Calculations on a 3-atom Ni cluster on bare Ge(100), with buckled dimers (p(2×2)) (lowest form found, including any reaction with the surface) with GGA-PBEsol (remark: the same calculation in r2SCAN+rVV10 missed its lab check; an atom lies within the surface; it reacts with the surface, and a lower structure may well be missing) yield a cluster binding energy per atom vs. separated adatoms on the surface (positive = bound) of -0.31 eV and a formation energy per atom relative to the bulk metal of 0.14 eV.